compound  symmetry  functional  remark  highest zone-center phonon [cm-1]
TiNbRu2  P4/mmm  PET-OMat-S (machine-learned potential)  without LO-TO splitting  291
Mo6C5  C2/m  PET-OMAD-S (machine-learned potential)  without LO-TO splitting  718
Mn2FeSn  Ama2  MACE-MPA-0 (machine-learned potential)  without LO-TO splitting  214
TaReS4  Pm  PET-OMat-S+D3(BJ) (machine-learned potential)  without LO-TO splitting  415
ZrMoSi  Fmmm  PBE  without LO-TO splitting  424
SnSi2CGe2  Imm2  PET-OMAD-S (machine-learned potential)  without LO-TO splitting  533
ZrSn3S8  P2/m  PET-OMat-S+D3(BJ) (machine-learned potential)  without LO-TO splitting  336
Ti3CN2  Immm  PET-OMAD-S (machine-learned potential)  without LO-TO splitting  687
ordered Sc0.4In0.4Al0.2N  Imm2  SevenNet-0 (machine-learned potential)  without LO-TO splitting  578
HfCoNiSi2  I-4m2  PET-OMat-S (machine-learned potential)  without LO-TO splitting  508
ordered Zr0.5Ti0.5S  P4mm  PBEsol  without LO-TO splitting  356
ordered Cd0.8Zn0.2S0.6Se0.4  Imm2  Stillinger-Weber (force field)  without LO-TO splitting  424
TaMoC2  P-6m2  PBEsol  without LO-TO splitting  730
ordered W0.5Mo0.5Te2  Cm  rVV10  without LO-TO splitting  262
WGeSi  I4mm  PET-OMat-S (machine-learned potential)  without LO-TO splitting  349
Al2CS  R3m  PBE  without LO-TO splitting  719
Pd2Ni5  C2/m  PET-OMat-S (machine-learned potential)  without LO-TO splitting  247
ordered Ta0.25Nb0.75O2  Cmmm  SevenNet-l3i5 (machine-learned potential)  without LO-TO splitting  606
HfWN2  P-6m2  PET-OMAD-S (machine-learned potential)  without LO-TO splitting  587
AgAl5  P2/m  PET-OMat-S (machine-learned potential)  without LO-TO splitting  301
ordered InSe0.5S0.5  Pmn2_1  PBEsol  without LO-TO splitting  291
ordered Si1.5Ge0.5C  Imm2  MACE-MPA-0 (machine-learned potential)  without LO-TO splitting  588
MnCuZn2  P4/mmm  SevenNet-l3i5 (machine-learned potential)  without LO-TO splitting  240
ordered Cd0.75Zn0.25Se  Cm  PET-OMAD-S+D3(BJ) (machine-learned potential)  without LO-TO splitting  209
InGaSe2  P63mc  SevenNet-l3i5+D3(BJ) (machine-learned potential)  without LO-TO splitting  258
WAlN2  P3m1  PET-OMat-S (machine-learned potential)  without LO-TO splitting  759
ordered AlP0.75As0.25  R3m  PBE  without LO-TO splitting  448
ordered ZnSe0.5Te0.5  P3m1  Stillinger-Weber (force field)  without LO-TO splitting  314
ScZnAlO4  R3m  LDA  without LO-TO splitting  716
NbSi2C3  P3m1  PBEsol  without LO-TO splitting  780
BaFeCoAs2  I-4m2  MACE-MPA-0 (machine-learned potential)  without LO-TO splitting  266
HgZn2Te3  P3m1  PBEsol  without LO-TO splitting  184